Calculated properties

## uncoated RuO2(110) substrate, ordered monolayer of the amine C12H27N (R-NH2 → RNH2*, R = dodecyl), Γ = 3.4 molecules nm⁻², 2/cell
optB88-vdW on rev-vdW-DF2 geometries results
remark: not checked against measurements; r2SCAN+rVV10's magnetism here may be an artefact; without spin, though the layer may be magnetic
grafting energy per molecule from the vapour onto the ungrafted surface (favourable when negative): -3.30 eV

## bare monoclinic ZrO2(-111), ordered monolayer of the sulfonic acid C10H5F17O3S (R-SO3H → RSO3* + H*, R = 1H,1H,2H,2H-perfluorodecyl, H* on a surface anion), 2.25 molecules per nm², 1 per cell
optB88-vdW on rev-vdW-DF2 geometries results
remark: not checked against measurements
grafting energy per molecule from the vapour onto the ungrafted surface (favourable when negative): -4.17 eV

## clean wurtzite ZnO(10-10), ordered monolayer of the amine C6H7N (R-NH2 → RNH2*, R = phenyl), Γ = 3.98 molecules nm⁻², 2/cell
rev-vdW-DF2 results
remark: not checked against measurements
grafting energy per molecule from the vapour onto the ungrafted surface (favourable when negative): -1.57 eV
areal reaction energy ΔE/A (uncoated surface and gas as reference, ΔE < 0 favorable): -6.2 eV/nm²

## bare tetragonal SrTiO3(001), TiO2-ended, ordered monolayer of the alcohol C18H38O (R-OH → RO* + H*, R = octadecyl, H* on a surface anion), Γ = 3.3 molecules nm⁻², 1/cell
BEEF-vdW on rev-vdW-DF2 geometries results
remark: not checked against measurements
grafting energy per molecule from the vapour onto the ungrafted surface (favourable when negative): -2.47 eV